Calculated properties

intermetallic VNi7 in Fm-3m, biaxially strained by +3% in the (001) plane, cell otherwise fixed
functional: DFT (r2SCAN)
remark: doubtful
magnetization M: 0.3 Bohr magnetons per atom

indium lead iron chloride (In2PbFeCl6) in R-3
functional: MS-B86bl
magnetization M: 0.4 Bohr magnetons per atom

L12 Fe3Ge, under biaxial strain of +3% in the (001) plane
functional: DFT (LDA)
magnetization M: 1.6 Bohr magnetons per atom
experimental value: unstrained Fe3Ge (cubic L1_2 (ε1), Pm-3m): saturation moment per atom = 1.65 μB (0 K)

intermetallic NdNiAl2 in Cmcm, -2% [001] uniaxial strain
functional: DFT (r2SCAN)
magnetization M: 0.9 Bohr magnetons per atom

dimanganese nitride in P-31m, ↑↑ spin arrangement
functional: hybrid DFT (HSE06)
magnetization M: 1.9 Bohr magnetons per atom

bismuth vanadium fluoride (BiVF6) in R-3, in the BiCrF6 lattice
functional: DFT-PBEsol
magnetization M: 0.2 Bohr magnetons per atom

yttrium iron carbide (Y2FeC2) in C2/m, under biaxial strain of +3% in the (001) plane
functional: MS-PBEl
remark: doubtful: the cells may be in different spin or electronic states, so their differences needn't come from the stated change
magnetization M: 0.2 Bohr magnetons per atom

intermetallic DyAgCu4 in F-43m
functional: DFT-PBEsol
magnetization M: 0.8 Bohr magnetons per atom
experimental value: saturation moment per atom = 1.47 μB (AuBe5 type, polycrystal, 4.2 K, extrapolated to infinite field, Faraday magnetization)

rubidium copper nickel chloride (Rb2CuNiCl6) in P-3m1, under biaxial strain of +2% in the (0001) plane
functional: hybrid DFT (HSE06)
magnetization M: 0.3 Bohr magnetons per atom

calcium cerium oxide (CaCe2O4) in Fd-3m
functional: PBEsol+SOC
magnetization M: 0.3 Bohr magnetons per atom

sodium actinium iron selenide (NaAc2FeSe6) in Fm-3m
functional: LDA (VWN)
magnetization M: 0.2 Bohr magnetons per atom

TaNb2Cr2N5 in Imm2
functional: hybrid DFT (HSE06)
magnetization M: 0.5 Bohr magnetons per atom

intermetallic MnNi5Ga4 in P4/mmm, pressure: 20 GPa
functional: LAK
magnetization M: 0.5 Bohr magnetons per atom

chromium bismuth telluride (Cr2BiTe6) in P-31m
functional: hybrid DFT (HSE06)
magnetization M: 0.5 Bohr magnetons per atom

intermetallic IrMn3Ag2 in Pm, biaxially strained by -3% in the (001) plane, cell otherwise fixed
functional: DFT (r2SCAN)
magnetization M: 0.6 Bohr magnetons per atom

NiGeO3 in R-3, R-3 ordering, 62% unlike pairs
functional: N12
remark: not the ground state
magnetization M: 0.4 Bohr magnetons per atom